Calculations on CsFeSi2O6 (P1) with r2SCAN+U yield a volume of 17 Å³ per atom.
With r2SCAN meta-GGA, we obtain for Ti8Pt8Ge4Si3Sb (I-4m2) a shear modulus of 66 GPa and a Young's modulus of 174 GPa.
With r2SCAN meta-GGA, we obtain for the (11-20) surface of Ta2MnCo3 (R-3m) a work function of 4.4 eV.
With HSE06 hybrid DFT, we obtain for Ag2ZnBr2Cl2 (F-43m) a calculated least direct gap of 3.00 eV.
Calculations on Mg13Zn13In2Te14Se14 (2-1-13) (R3) with r2SCAN meta-GGA yield a surface energy of 0.5 J/m².
Calculations on PbICl (Pnma) with HSE06 hybrid DFT yield a calculated least direct gap of 3.59 eV and a calculated band gap with spin-orbit coupling of 2.77 eV.
Calculations on CaHf15O31 (11-3) (P1) with r2SCAN meta-GGA yield a surface energy of 1.1 J/m².
Calculations on Hf2CuSi2PSe (P4/nmm) with r2SCAN+rVV10 yield an energy of formation of -0.9 eV per atom.